{"formula": "β-gallia", "case": "Fe replacing Ga adjacent to Zn replacing Ga, charge 0, spin 2, on the Ga site with 4 O at a mean 1.84 Å and the Ga site with 6 O at a mean 2.00 Å, about C1 symmetry, nucleus: Ga with 6 O at 1.92 to 2.06 Å, 3.07 Å from the atom with the most spin", "xc": "DFT-HSE06", "nuclear quadrupole coupling constant (NQCC) of gallium-69 [MHz]": 19.0, "asymmetry parameter of the electric-field-gradient (EFG) tensor": 0.33, "spin density integrated over the atom's Voronoi cell [electrons]": 0.005, "spin-up minus spin-down s occupation in the atom's PAW sphere [electrons]": 0.002, "local p-channel spin population (PAW-sphere projection) [electrons]": 0.004, "Nd↑ − Nd↓ in the atom's PAW sphere [electrons]": 0.001}
{"formula": "wurtzite gallium mononitride", "case": "Ca replacing Ga adjacent to Ca replacing Ga, charge -1, spin 1/2, about Cs symmetry, nucleus: Ga with 4 N at 1.94 to 1.95 Å, 4.49 Å from the atom with the most spin, mean of 2 alike", "xc": "r2SCAN on HSE06 geometries", "nuclear quadrupole coupling constant (NQCC) of gallium-69 [MHz]": -3.12, "spin density integrated over the atom's Voronoi cell [electrons]": 0.000}